Crystal, Symmetry, System, Theory, Remark, Result
monoclinic NiAl₅ intermetallic, "P2/m, No. 10", "(001)-oriented surface, 6.6 Å thick layer", DFT (r2SCAN), -, average distance from each atom to its closest neighbor 2.648 Å; slab thickness between the outermost nuclei 4.595 Å; shortest nearest-neighbor distance 2.589 Å
orthorhombic Ta₂NbC₃ (tantalum niobium carbide), "Immm, No. 71", "(010)-oriented surface, 6.7 Å thick layer", DFT-PBE, -, average distance from each atom to its closest neighbor 2.165 Å; slab thickness between the outermost nuclei 4.693 Å; shortest nearest-neighbor distance 2.087 Å
monoclinic CdBiS₂Br, "C2/m, No. 12", "(110)-oriented surface, 7.8 Å thick layer", DFT-PBE, -, average distance from each atom to its closest neighbor 2.590 Å; slab thickness between the outermost nuclei 7.135 Å; shortest nearest-neighbor distance 2.521 Å
monoclinic SiGe₂N₄, "P2₁/m, No. 11", "(010)-oriented surface, 7.6 Å thick layer", DFT-PBEsol, -, average distance from each atom to its closest neighbor 1.742 Å; slab thickness between the outermost nuclei 6.667 Å; shortest nearest-neighbor distance 1.622 Å
rhombohedral AgTlSe₂ (silver thallium selenide), "R3m, No. 160", "(112̄0)-oriented surface, 8.7 Å thick layer", DFT-PBEsol, -, average distance from each atom to its closest neighbor 2.570 Å; slab thickness between the outermost nuclei 7.323 Å; shortest nearest-neighbor distance 2.508 Å
trigonal Mg₃P₂ (magnesium phosphide), "P3̄m1, No. 164", "(112̄0)-oriented surface, 10.3 Å thick layer", DFT-PBEsol, -, average distance from each atom to its closest neighbor 2.553 Å; slab thickness between the outermost nuclei 8.478 Å; shortest nearest-neighbor distance 2.500 Å
rhombohedral CuAlTe₂ (copper aluminum telluride), "R3̄m, No. 166", "(112̄0)-oriented surface, 7.9 Å thick layer", DFT-PBEsol, -, average distance from each atom to its closest neighbor 2.469 Å; slab thickness between the outermost nuclei 9.674 Å; shortest nearest-neighbor distance 2.409 Å
rhombohedral ordered Mg₀.₇₅Zn₀.₂₅O, "R3̄m, No. 166", "(112̄0)-oriented surface, 7.5 Å thick layer", DFT-PBEsol, -, average distance from each atom to its closest neighbor 2.035 Å; slab thickness between the outermost nuclei 5.927 Å; shortest nearest-neighbor distance 1.981 Å
rhombohedral ScTaC₂ (scandium tantalum carbide), "R3̄m, No. 166", "(112̄0)-oriented surface, 4.8 Å thick layer", DFT-PBE, -, average distance from each atom to its closest neighbor 2.171 Å; slab thickness between the outermost nuclei 3.184 Å; shortest nearest-neighbor distance 2.122 Å
TiO₂(B), -, "(110)-oriented surface, 7.1 Å thick layer", DFT-PBEsol, -, average distance from each atom to its closest neighbor 1.817 Å; slab thickness between the outermost nuclei 6.283 Å; shortest nearest-neighbor distance 1.752 Å
rhombohedral InAlO₃ (indium aluminum oxide), "R3m, No. 160", "(112̄0)-oriented surface, 11.4 Å thick layer", DFT (r2SCAN), -, average distance from each atom to its closest neighbor 1.895 Å; slab thickness between the outermost nuclei 11.16 Å; shortest nearest-neighbor distance 1.709 Å
trigonal VAsBr, "P3m1, No. 156", "two-dimensional structure, 2L", PBE+D3(BJ), -, average distance from each atom to its closest neighbor 2.514 Å; z_max − z_min of the atomic positions 9.454 Å; mean interlayer distance 6.152 Å
monoclinic ordered Ga₀.₂₅Al₀.₇₅, "C2/m, No. 12", "(010)-oriented surface, 5.8 Å thick layer", DFT-PBE, -, average distance from each atom to its closest neighbor 2.822 Å; slab thickness between the outermost nuclei 4.640 Å; shortest nearest-neighbor distance 2.802 Å
monoclinic CuInF₄ (copper indium fluoride), "C2/m, No. 12", "(100)-oriented surface, 13.7 Å thick layer", DFT-PBEsol, -, average distance from each atom to its closest neighbor 2.022 Å; slab thickness between the outermost nuclei 12.83 Å; shortest nearest-neighbor distance 1.852 Å
rhombohedral GaBP₂, "R3m, No. 160", "(112̄0)-oriented surface, 5.2 Å thick layer", DFT (LDA), -, average distance from each atom to its closest neighbor 2.019 Å; slab thickness between the outermost nuclei 4.210 Å; shortest nearest-neighbor distance 1.917 Å
cubic CsKSnCl₆ (cesium potassium tin chloride), "F4̄3m, No. 216", "(110)-oriented surface, 7.4 Å thick layer", DFT-PBE, -, average distance from each atom to its closest neighbor 2.681 Å; slab thickness between the outermost nuclei 6.838 Å; shortest nearest-neighbor distance 2.445 Å
monoclinic Hf₃SSe₅, "Cm, No. 8", "two-dimensional structure, 2L", PBE+D3(BJ), -, average distance from each atom to its closest neighbor 2.624 Å; z_max − z_min of the atomic positions 9.282 Å; mean interlayer distance 6.073 Å
tetragonal Cu₂ScN₂I, "I4̄m2, No. 119", "(100)-oriented surface, 8.1 Å thick layer", DFT-PBE, -, average distance from each atom to its closest neighbor 2.136 Å; slab thickness between the outermost nuclei 7.428 Å; shortest nearest-neighbor distance 1.853 Å
tetragonal LaLuN₂ (lanthanum lutetium nitride), "P4/mmm, No. 123", "(110)-oriented surface, 7.5 Å thick layer", DFT (LDA), -, average distance from each atom to its closest neighbor 2.348 Å; slab thickness between the outermost nuclei 5.248 Å; shortest nearest-neighbor distance 2.232 Å
ZnPt intermetallic, -, "(001)-cut slab, around 7 angstroms thick, outermost platinum swapped out for cadmium", DFT-PBEsol, -, average distance from each atom to its closest neighbor 2.528 Å; z_max − z_min of the atomic positions 6.103 Å; distance from a substituted site to the nearest host atom in the film 2.566 Å
monoclinic Fe₂NiSe₃ (iron nickel selenide), "P2₁/m, No. 11", "two-dimensional structure, number of layers: 1", rev-vdW-DF2, -, average distance from each atom to its closest neighbor 2.288 Å; z_max − z_min of the atomic positions 3.151 Å; unit cell dimension a 3.602 Å; lattice parameter b 10.95 Å
ilmenite-type ZnTiO₃, -, "(0001)-oriented surface, 9.4 Å thick layer", DFT-PBE, -, average distance from each atom to its closest neighbor 1.901 Å; slab thickness between the outermost nuclei 7.423 Å; shortest nearest-neighbor distance 1.863 Å
monoclinic ordered Hf₀.₅Zr₀.₅O₂, "P2₁/c, No. 14", "(001)-oriented surface, 8.0 Å thick layer", DFT-PBEsol, -, average distance from each atom to its closest neighbor 2.012 Å; slab thickness between the outermost nuclei 6.848 Å; shortest nearest-neighbor distance 1.956 Å
orthorhombic Nb₂W intermetallic, "Fmmm, No. 69", "(001)-oriented surface, 20.6 Å thick layer", DFT-PBEsol, -, average distance from each atom to its closest neighbor 2.747 Å; slab thickness between the outermost nuclei 18.17 Å; shortest nearest-neighbor distance 2.720 Å
orthorhombic HfPdSi (hafnium palladium silicide), "Pnma, No. 62", "(001)-oriented surface, 3.8 Å thick layer", DFT (r2SCAN), -, average distance from each atom to its closest neighbor 2.465 Å; slab thickness between the outermost nuclei 2.164 Å; shortest nearest-neighbor distance 2.358 Å
rutile VO₂, -, "(100)-oriented surface, 6.9 Å thick layer", DFT-PBEsol, doubtful, average distance from each atom to its closest neighbor 1.810 Å; slab thickness between the outermost nuclei 6.530 Å; shortest nearest-neighbor distance 1.763 Å
monoclinic HfSn₂Se₆ (hafnium tin selenide), "C2/m, No. 12", "two-dimensional structure, 2L", PBE+D3(BJ), -, average distance from each atom to its closest neighbor 2.701 Å; z_max − z_min of the atomic positions 9.306 Å; mean interlayer distance 6.093 Å
trigonal Sc₂GaN₃ (scandium gallium nitride), "P3̄m1, No. 164", "(101̄0)-oriented surface, 5.4 Å thick layer", DFT-PBEsol, -, average distance from each atom to its closest neighbor 1.958 Å; slab thickness between the outermost nuclei 4.991 Å; shortest nearest-neighbor distance 1.852 Å
orthorhombic K₂Au₃ intermetallic, "Immm, No. 71", "(100)-oriented surface, 7.3 Å thick layer", DFT-PBEsol, -, average distance from each atom to its closest neighbor 2.942 Å; slab thickness between the outermost nuclei 5.478 Å; shortest nearest-neighbor distance 2.638 Å
TiNiCu, I4mm, "(110) surface, 4.3 Å film", DFT (LDA), -, average distance from each atom to its closest neighbor 2.330 Å; slab thickness between the outermost nuclei 2.216 Å; shortest nearest-neighbor distance 2.309 Å
rock-salt ZrN, Fm-3m, "(001) surface, 6.8 Å film", DFT (r2SCAN), -, average distance from each atom to its closest neighbor 2.228 Å; slab thickness between the outermost nuclei 4.726 Å; shortest nearest-neighbor distance 2.156 Å
1T-VS2, P-3m1, "sheet, 2 layers", r2SCAN+D3(BJ), -, average distance from each atom to its closest neighbor 2.336 Å; z_max − z_min of the atomic positions 8.711 Å; mean interlayer distance 5.807 Å